DFT results

| formula | case | theory | remark | ⁶⁷Zn C_Q [MHz] |
|---|---|---|---|---|
| low-density amorphous InGaZnO$_4$ (5.53 g/cm³) | Zn atom (bonded to 4 O; 3.83 Å from the defect) at interstitial H (charge -1; as H on metal; nearest metals Ga at 1.7 Å, Ga at 2.0 Å, Zn at 2.9 Å, Ga at 2.9 Å and Ga at 3.4 Å) | HSE06 on r2SCAN geometries | such values missed their lab check; a learned potential made the glass; usually not the lowest form at this charge; includes a lasting rearrangement of the glass | -20.6 |